crystal  case  theory  ¹⁴N Fermi contact hyperfine constant [MHz]  dipolar hyperfine coupling T of ¹⁴N (A∥ = A_iso + 2T) [MHz]  ¹⁴N NQCC [MHz]  Voronoi spin population of the atom [electrons]
AlN  V_N–Li_Al complex, charge +2, spin 1/2, about Cs symmetry, nucleus: N with 3 Al at 1.82 to 1.85 Å and 1 Li at 1.86 Å, 3.31 Å from the atom with the most spin, mean of 2 alike  DD-PBE0 on HSE06 geometries  3.37  2.60  -0.60  0.049